Simulation summary

In2GaAs3 (space group I-4m2)
functional: DFT (LDA)
calculated gap between filled and empty levels: 0.000 eV

La2Rh2Ga (space group Cmce)
functional: hybrid DFT (HSE06)
density of states within about 0.2 eV of the Fermi level: 0.659 states/eV per atom

Th2Pd2In (space group P4/mbm), Ga substituting for In, 1 in 6
functional: hybrid DFT (HSE06)
density of states within about 0.4 eV of the Fermi level: 0.562 states/eV per atom

V5Cr6MoGe4 (space group C2)
functional: DFT (PBEsol)
formation energy: -0.31 eV/atom

V3W5 (space group Im-3m), Nb substituting for vanadium (Nb_V), 1 in 12
functional: r2SCAN+SOC
density of states within about 0.4 eV of the Fermi level: 0.601 states/eV per atom

Tl2TiO3 (space group Pnma), (100) surface, 18.9 Å film
functional: DFT (r2SCAN)
ionization potential: 5.14 eV

cubic BN, Co substituting for B (Co_B), 1 in 27
functional: DFT (r2SCAN)
net spin moment of the cell: 2 μB
largest spin moment on one atom: 1.489 μB

Sr3In7Ga4 (space group P-1), neutral In vacancy (V_In) (4-fold site), 28-atom cell
functional: DFT (PBEsol)
density of states within about 0.4 eV of the Fermi level: 0.390 states/eV per atom